Calculated properties

crystal; space group; case; method; remark; conduction band minimum below the vacuum level [eV]
ordered SnS₁.₅Se₀.₅; Cm, monoclinic; atomically thin sheet, layer count 1; PBE+D3; doubtful; 5.13
CdHgZnTe3; Imm2; (100) surface, 9.0 Å film; r²SCAN; -; 3.88